Crystal  Symmetry  Method  Shear elastic modulus [GPa]  Young's modulus [GPa]
KLa2ThSb2Te2  No. 166  r2SCAN+rVV10  24  61
TaAu2  No. 71  r²SCAN  68  185
SnGe5  No. 2  r2SCAN+rVV10  48  115
Ti2Ta2C2Bi  No. 194  r²SCAN  85  220
CoTa3S6  No. 182  r²SCAN  66  160
NbV2C2  No. 166  r²SCAN  132  335
Sc2ZrTe4  Cmmm  r2SCAN+rVV10  35  87
Fe2Ti3O8  No. 96  r2SCAN+U  34  93
Zn8Ti12N9  No. 147  r²SCAN  80  204
InGa3(BO3)4  R-3  r2SCAN+rVV10  106  271
NiMnO2  No. 166  r2SCAN+U  86  224
AgBiP2S6  P21  r2SCAN+rVV10  18  46
Be2GeSiAs4  No. 7  r2SCAN+rVV10  61  146
Sr3FeGaO6  No. 65  r2SCAN+U  62  159
Li2CaMgAl2N4  No. 2  r²SCAN  89  211
In10Ga4Se21  No. 159  r2SCAN+rVV10  8  23